Simulation summary

Crystal	Space group	System	Functional	Remark	Result
reaction chain-C6* → CCCC* + C2* on Ru/Si-terminated CsCl-type RuSi(110)	-	chain-C6: a chain of bare carbon atoms	harmonic transition-state theory on optB88-vdW//rev-vdW-DF2	the same calculation in rev-vdW-DF2 missed its lab check on barriers; the surface itself rearranges; a much lower path may exist	log10 of the forward rate constant in s⁻¹ (200 °C) -6.2; log10 of the forward rate constant in s⁻¹ (300 °C) -3.0; log10 of the forward rate constant in s⁻¹ (400 °C) -0.7; log10 of the backward rate constant in s⁻¹ (300 °C, per site at unit coverages) 3.9
bare Ru(0001)	-	methoxo(methyl)bis(methylcyclopentadienyl)hafnium adsorbed on a full inhibitor layer of ethanol (bound by EtOH → C2H5O* + ½ H2; 5.7 per nm²), less one molecule per cell,, 1.57 nm² cell, gas at 10 Pa	transition-state theory on rev-vdW-DF2//r2SCAN+rVV10	not checked against measurements; with estimated vibrations	log10 of the equilibrium fractional coverage by the intact molecule, ignoring reactions (250 °C) -10.3
diamond cubic Si	Fd-3m	Sn on Si's site next to Zn on Si's site, charge -1, spin 1/2, about C3v symmetry, nucleus: Si with 4 Si at 2.35 to 2.36 Å, 7.67 Å from the atom with the most spin, mean of 3 alike	PBEsol on HSE06 geometries	the isotropic part lacks core polarization	isotropic ²⁹Si hyperfine coupling a -8.26 MHz; axial ²⁹Si hyperfine coupling b (A∥ = a + 2b) -1.78 MHz
non-crystalline SiO2 with 4.1 surface OH groups per square nanometer	-	reaction O-H* + Ru(tmm)(CO)3 → O-Ru(CO)3(tmm·H)* (Ru(tmm)(CO)3 = tricarbonyl(trimethylenemethane)ruthenium) at a full inhibitor layer of benzotriazole (bound by benzotriazole + OH* → C6H4N3* + H2O; 2.1 per nm²), 1.45 nm² cell, gas at 10 Pa	transition-state theory on r2SCAN+rVV10	not checked against measurements; one patch of a glass that a learned potential made; the slab has a lower form; with estimated vibrations	log10 of the prefactor of the reaction from the adsorbed state in s⁻¹ (250 °C) 11.9; log10 of the rate constant of the reaction from the adsorbed state in s⁻¹ (250 °C) -1.3
precomplex for the vapor-phase conversion of WCl5 and Si(OH)(CH3)(OSiH3)2 into W(OSi(CH3)(OSiH3)2)Cl4 and HCl	-	doublet; second reactant: a molecular model of a silanol beside a methyl; surface modeled: a low-k organosilicate	r2SCAN-D4//ωB97X-D3(BJ)	not checked against measurements; strong spin-orbit coupling is left out	enthalpy at 298 K relative to the separated reactants -80.8 kJ/mol
InGaZnO4	P2/m	Ga-site Pt, with its cations ordered, net spin 1 μB at charge 0 and 0 μB at charge -1	HSE06 + one-dimensional multiphonon theory	such values missed their lab check badly, and real capture can be far faster	direct multiphonon capture cross-section at 300 K (electron capture at charge 0) 1.1e-15 cm²; direct multiphonon capture cross-section at 150 K (electron capture at charge 0) 4.4e-16 cm²; direct multiphonon capture cross-section at 450 K (electron capture at charge 0) 1.6e-15 cm²; direct multiphonon capture coefficient at 300 K (electron capture at charge 0) 2.5e-08 cm³/s; activation energy of the capture cross-section near 300 K (electron capture at charge 0) 0.03 eV
intermediate of the gas-phase ligand exchange Co(acac)2 + AlH3 → CoH(acac) + AlH2(acac)	-	quartet, with both the old and the new bonds; acac: acetylacetonate	ωB97X-D3(BJ)	-	entropy at 298 K and 1 bar relative to the separated reactants -135.3 J/(mol K); Co-Al distance (additional bond between the two reactants) 2.75 Å; Co-Al Mayer bond order (additional bond between the two reactants) 0.24; total Hirshfeld charge on the first reactant's atoms 0.14 e; net spin population on the first reactant's atoms 2.93
WC	P-6m2	manganese impurity atoms dissolved, rich limits set by the pure elements or spontaneous vacancies, ignoring other compounds	optB86b-vdW on r2SCAN geometries	the same calculation in r2SCAN missed its lab check	equilibrium activation energy of diffusion by W vacancies, from its most stable site (W-rich) 10.27 eV; equilibrium activation energy of diffusion by C vacancies, from its most stable site (W-rich) 8.69 eV; equilibrium activation energy of diffusion by W vacancies, from its most stable site (C-rich) 9.78 eV; equilibrium activation energy of diffusion by C vacancies, from its most stable site (C-rich) 10.16 eV